Computed values

Task: estimate the r²SCAN+rVV10 result for ordered Hg0.25Cd0.75Br2 (R-3m).
Answer: 5d orbital population per Hg atom (occupied states) 10, Hg 5d-band center vs. VBM (occupied states) -5.54 eV, 4d orbital population per Cd atom (occupied states) 10, Cd 4d-band center vs. VBM (occupied states) -7.24 eV, 4p orbital population per Br atom (occupied states) 5.6 and Br 4p-band center vs. VBM (occupied states) -1.64 eV

Q: What does r2SCAN meta-GGA give for ScPtGe (P6_3mc)?
A: The 4p orbital population per Ge atom (occupied states) is 3.2 and the Ge 4p-band center vs. E_F (occupied states) is -3.39 eV.

Q: What does r2SCAN meta-GGA give for NaY2TaO6 (R3)?
A: The 4d orbital population per Y atom (occupied states) is 1.2, the Y 4d-band center vs. VBM (occupied states) is -2.27 eV, the 5d orbital population per Ta atom (occupied states) is 2.3, the Ta 5d-band center vs. VBM (occupied states) is -3.18 eV, the 2p orbital population per O atom (occupied states) is 5.0 and the O 2p-band center vs. VBM (occupied states) is -1.64 eV.

Q: What does r2SCAN meta-GGA give for Nb11W5 (Pm-3m)?
A: The 4d orbital population per Nb atom (occupied states) is 4.3, the Nb 4d-band center vs. E_F (occupied states) is -1.86 eV, the 5d orbital population per W atom (occupied states) is 4.9 and the W 5d-band center vs. E_F (occupied states) is -1.91 eV.

Task: estimate the r2SCAN meta-GGA result for Tm3Co2Ge4 (C2/m).
Answer: 5d orbital population per Tm atom (occupied states) 2.2, Tm 5d-band center vs. E_F (occupied states) -2.86 eV, 3d orbital population per Co atom (occupied states) 7.9, Co 3d-band center vs. E_F (occupied states) -2.08 eV, 4s orbital population per Ge atom (occupied states) 1.3 and Ge 4s-band center vs. E_F (occupied states) -9.11 eV

Task: estimate the r2SCAN meta-GGA result for LaPd3Ge2 (C2/m).
Answer: 5d orbital population per La atom (occupied states) 2.1, La 5d-band center vs. E_F (occupied states) -2.63 eV, 4f orbital population per La atom (occupied states) 0.2, La 4f-band center vs. E_F (occupied states) -2.03 eV, 4d orbital population per Pd atom (occupied states) 9.2 and Pd 4d-band center vs. E_F (occupied states) -3.36 eV

Task: estimate the r2SCAN meta-GGA result for Ti6PtSe2 (P-62m).
Answer: 3d orbital population per Ti atom (occupied states) 3.0, Ti 3d-band center vs. E_F (occupied states) -1.77 eV, 5d orbital population per Pt atom (occupied states) 8.7, Pt 5d-band center vs. E_F (occupied states) -4.77 eV, 4p orbital population per Se atom (occupied states) 4.5 and Se 4p-band center vs. E_F (occupied states) -5.91 eV

Task: estimate the r²SCAN+rVV10 result for RbAuBr3 (C2/m).
Answer: 4p orbital population per Rb atom (occupied states) 6.0, Rb 4p-band center vs. VBM (occupied states) -10.10 eV, 5d orbital population per Au atom (occupied states) 9.4, Au 5d-band center vs. VBM (occupied states) -3.38 eV, 4p orbital population per Br atom (occupied states) 5.5 and Br 4p-band center vs. VBM (occupied states) -2.31 eV

Task: estimate the r²SCAN+rVV10 result for LiBiHg2S4 (I-42m).
Answer: 6s orbital population per Bi atom (occupied states) 2.0, Bi 6s-band center vs. VBM (occupied states) -10.43 eV, 6p orbital population per Bi atom (occupied states) 2.2, 5d orbital population per Hg atom (occupied states) 9.9, Hg 5d-band center vs. VBM (occupied states) -6.66 eV and 3p orbital population per S atom (occupied states) 4.9

Q: What does r2SCAN meta-GGA give for SrLaCu2Si2 (P-3m1)?
A: The 3p orbital population per Si atom (occupied states) is 3.6 and the Si 3p-band center vs. E_F (occupied states) is -1.87 eV.

Task: estimate the r2SCAN meta-GGA result for Cu3InO6 (Cmmm).
Answer: 2p orbital population per O atom (occupied states) 4.9 and O 2p-band center vs. VBM (occupied states) -3.30 eV

Task: estimate the r2SCAN meta-GGA result for Y2FeNiC (P4/mmm).
Answer: 4d orbital population per Y atom (occupied states) 2.1, Y 4d-band center vs. E_F (occupied states) -2.00 eV, 3d orbital population per Fe atom (occupied states) 6.7, Fe 3d-band center vs. E_F (occupied states) -2.17 eV, 3d orbital population per Ni atom (occupied states) 8.9 and Ni 3d-band center vs. E_F (occupied states) -1.55 eV